DFT results

We ran HSE06 hybrid DFT on ScGa2AlN4 [Cm] and found that its computed VBM–CBM gap is 3.07 eV.